DFT results

rocksalt LiH, temperature: 600, bands: hse06, doping: 20 by r2SCAN's bands fitted to HSE06's (with spin-orbit coupling) -> band gap of the bands used, in HSE06 with spin-orbit coupling, negative for an overlap 3.97 eV